otherwise hydrogen-covered silicon (111) surface, reaction SiH4(g) → SiH3* + H* (dissociative adsorption) at two neighbouring top atoms (bare Si and bare Si), 1.15 nm² cell
functional: r2SCAN+rVV10
length of the newly formed Si-Si bond in the product: 2.34 Å
r(H-Si), bond formed, in the product geometry: 1.50 Å

H-covered 4H-SiC(000-1) with bilayer steps, apart from the reacting sites, reaction Si2H6(g) → SiH3* + SiH3* (dissociative adsorption) at two neighbouring atoms of a step's edge (bare Si and bare Si), 2.62 nm² cell
functional: r2SCAN+rVV10
d_Si–Si in the final state (FS), shorter of two bonds formed: 2.39 Å
d(Si–Si) in the product, longer of two new bonds: 2.40 Å